- CrZn3Ir5 (space group Imm2): LDA magnetization M 0.10 μB per atom
- Ti3SnO8 (space group P2): DSH calculated largest energy gap near the Fermi level 4.940 eV, calculated energy of the lowest unoccupied state relative to the highest occupied state 4.940 eV
- monoclinic V2Mo5(001) slab (space group No. 12), slab thickness = 6.8 Å: r²SCAN specific surface energy 3.48 J m⁻²
- orthorhombic MgLa2Zn4In3 (space group No. 21), Pb substituting for In (PbIn) (4-fold site), 1 in every 9 substituted: r²SCAN a-axis length 6.363 Å, unit-cell edge length b 6.367 Å, c lattice constant 11.31 Å, ⟨d⟩ from the doped site to its 4 NNs 2.810 Å, volume change per atom 0.505 %